Computed values

With r²SCAN+rVV10, we obtain for a polar orthorhombic Hf<sub>0.5</sub>Zr<sub>0.5</sub>O<sub>2</sub>(111) thin film (space group Pca2_1) with rhodium (111) top and bottom electrodes shorted together (6 cation planes thick, ordered alloy, fcc Rh strained to fit the film, abrupt single-domain model, polarization counted from cubic fluorite, with 1/2 O removed and 1/2 F added for each outermost cation at its top interface, polarized away from the top interface, at the interface that the polarization points away from) (remark: not checked against measurements) a surface density of contacts between the film's O and the electrode's Rh of 4.4 per nm², a min. contact length (film O to electrode Rh) of 2.09 Å, a mean interfacial bond length between film O and electrode Rh of 2.15 Å, a surface density of contacts between the film's F and the electrode's Rh of 2.2 per nm², a min. contact length (film F to electrode Rh) of 2.11 Å and a mean interfacial bond length between film F and electrode Rh of 2.11 Å.